Simulation summary

FeNb5 in P4/mmm, tetragonal, +0.8% biaxial strain in the (001) plane by PBEsol+DMFT → calculated band gap 0.00 eV